Simulation summary

| compound | symmetry | case | theory | remark | result | expt. |
|---|---|---|---|---|---|---|
| NiRhNb(010) | Amm2 | t<sub>film</sub> = 3.6 Å | r²SCAN | - | electronic DOS in a window of about ±0.2 eV centered on the Fermi energy 0.797 states/eV per atom | - |
| Sn<sub>2</sub>InY<sub>2</sub>(100) | P4/mbm | t<sub>film</sub> = 15.4 Å | PBEsol | - | surface energy per unit area 0.89 J/m^2 | - |
| GaMnB(100) | Cmmm | t<sub>film</sub> = 8.4 Å | r²SCAN | - | net magnetic moment μ 0.72 μB/atom | - |
| SnTl<sub>2</sub>Te<sub>5</sub> | Fmmm | - | HSE06 | doubtful | calculated max. energy gap near E<sub>F</sub> 0.567 eV; calculated E<sub>gap</sub> (HOMO-LUMO) 0.567 eV | SnTl2Te5 (phase not stated): band gap = 0.25 eV (Seebeck curve shape) |
| GaIn<sub>4</sub>ScN<sub>6</sub> | P3 | In-site Al (Al<sub>In</sub>) (site 1 of 2), 1/12 substitution | r²SCAN | - | lattice constant a 5.988 angstrom; c-axis length 5.518 angstrom; mean distance between the dopant and its 4 nearest neighbours 1.920 angstrom; ΔV<sub>atom</sub>/V<sub>atom</sub> -2.243 % | - |
| Y<sub>3</sub>As<sub>2</sub>Bi(10-10) | P-3m1 | t<sub>film</sub> = 10.7 Å | r²SCAN | - | surface energy per unit area 1.61 J/m^2 | - |
| half-Heusler NbIrGe | F-43m | neutral Ge-on-Nb antisite, 24-atom cell | PBEsol | doubtful: the moment doesn't fit the electron count, so bands are partly filled on this k-mesh | M<sub>tot</sub> per cell 0.729 μB; maximum spin magnetic moment on a single atom 0.040 μB | - |
| B<sub>4</sub>CO<sub>4</sub>(110) | I-4 | t<sub>film</sub> = 12.1 Å | HSE06 | - | E<sub>vac</sub> − E<sub>VBM</sub> 7.94 eV | - |
| CaMnCl4 | P2/m | - | r²SCAN | doubtful | CBM effective mass 1.82 m_e | - |
| HPbSeBr | C2/m | neutral Se-on-Pb antisite (Se<sub>Pb</sub>), 24-atom supercell, elemental reference states | r²SCAN | doubtful: it includes the strain energy of another functional's geometry | energy of formation 1.88 eV | - |
| Rb2NbF6 | P-3m1 | O substituting for F, 5.56% O | r²SCAN | doubtful: the cells may differ in a second way, such as a distortion that only some of them made, so their differences needn't come from the stated change | electronic DOS in a window of about ±0.4 eV centered on the Fermi energy 0.023 states/eV per atom | - |
| Ga<sub>6</sub>CoBa | P4/mmm | - | HSE06 | - | ΔH<sub>f</sub> -0.26 eV atom⁻¹ | - |
| WNbSSe<sub>3</sub> | Pmn2<sub>1</sub> | atomically thin sheet, 1-layer-thick film | r²SCAN | doubtful: it includes the strain energy of another functional's geometry | ΔH<sub>f</sub> -0.84 eV atom⁻¹ | - |
| HfBa<sub>2</sub>Se<sub>4</sub> | P2<sub>1</sub>/m | neutral interstitial Li atom (Li<sub>i</sub>), 28 atoms/cell | r²SCAN | - | greatest distance moved by any host atom 0.277 angstrom | - |
| ScSrSb | I4/mmm | neutral Sb-on-Sc antisite (Sb<sub>Sc</sub>), 30-atom supercell, elemental reference states | PBEsol | - | energy of formation -0.24 eV | - |
| Mo<sub>6</sub>W<sub>3</sub>V<sub>2</sub>Nb | Cmmm | - | PBEsol | - | volume per atom 15.2 Å³ per atom | - |
| Y4Hf2AsP5 | C2/m | - | PET-OMat-S (machine-learned potential) | - | compression modulus 98 GPa | - |
| InAg<sub>2</sub>Se<sub>2</sub>S(010) | Cc | t<sub>film</sub> = 18.7 Å | HSE06 | - | electronic DOS in a window of about ±0.2 eV centered on the Fermi energy 0.495 states/eV per atom | - |
| CrMo<sub>2</sub>W | P4/mmm | - | PBEsol | - | stiffness matrix element C44 99.60 GPa; Poisson's ratio (Voigt–Reuss–Hill average) 0.315; longitudinal wave speed c<sub>L</sub> in a polycrystal 6.032 km/s; transverse acoustic velocity v<sub>T</sub> in polycrystalline form 3.133 km/s; Debye temperature (elastic) 428.5 K | - |
| tetragonal dizinc titanate | - | Zn-site P (P<sub>Zn</sub>) (4-fold site), 1/8 substitution | HSE06 | - | lattice constant a 6.025 angstrom; c-axis length 8.595 angstrom; mean distance between the dopant and its 4 nearest neighbours 2.014 angstrom; ΔV<sub>atom</sub>/V<sub>atom</sub> 2.923 % | - |
| ReSTe | F-43m | Rh substituting for Re, 1 in 16 | LDA | doubtful: it includes the strain energy of another functional's geometry | substitution energy 0.89 eV | - |
| Zn<sub>2</sub>AgLa | Fm-3m | Zn-site Sn (Sn<sub>Zn</sub>), 1/16 substitution | PBEsol | - | substitution energy -0.41 eV | - |
| Al<sub>8</sub>Ni<sub>4</sub>Ca | C2/m | neutral Al vacancy (V<sub>Al</sub>) (10-fold site), 26 atoms/cell | PBEsol | - | electronic DOS in a window of about ±0.4 eV centered on the Fermi energy 0.436 states/eV per atom | - |
| ordered Mg<sub>0.5</sub>Cd<sub>0.5</sub>S(010) | Pmmn | t<sub>film</sub> = 15.9 Å | MS2 | - | E<sub>vac</sub> − E<sub>VBM</sub> 5.42 eV | - |
| RhV(100) | Cmmm | t<sub>film</sub> = 14.4 Å | r2SCAN+SOC | - | vacuum work function 4.58 eV | - |
| NaC<sub>4</sub>N<sub>3</sub> (NaTCM) | P-1 | N-site O (O<sub>N</sub>) (site 1 of 3), 1/18 substitution | MS-B86bl | - | calculated max. energy gap near E<sub>F</sub> 2.316 eV; calculated E<sub>gap</sub> (HOMO-LUMO) 2.316 eV | - |
| MgTe (magnesium telluride) | Fm-3m | - | HSE06 | - | compression modulus 51 GPa | - |
| BiSn<sub>6</sub>Ni(110) | C2/m | t<sub>film</sub> = 3.4 Å | SG4 | - | electronic DOS in a window of about ±0.2 eV centered on the Fermi energy 0.606 states/eV per atom | - |
| SnPd<sub>5</sub>As<sub>2</sub> | Immm | - | rev-vdW-DF2 | - | electronic DOS in a window of about ±0.4 eV centered on the Fermi energy 0.508 states/eV per atom | - |
| ordered GaTe<sub>0.5</sub>S<sub>0.5</sub> | - | Ga-site Si (Si<sub>Ga</sub>) (next to 1 Ga, 1 S and 2 Te) in a sheet, 1/16 substitution | HSE06 | doubtful | vacuum work function 3.47 eV | - |
| Sb2AsS2 | C2/m | sheet, 1 layer | HISS+SOC | doubtful: this k-mesh is coarse for a metal | E<sub>vac</sub> − E<sub>VBM</sub> 4.97 eV | - |
| ordered Hf<sub>0.5</sub>Ti<sub>0.5</sub>SSe | C2/m | S-site P (P<sub>S</sub>), 1/12 substitution | r2SCAN+D3(BJ) | - | calculated E<sub>gap</sub> (HOMO-LUMO) 0.000 eV | - |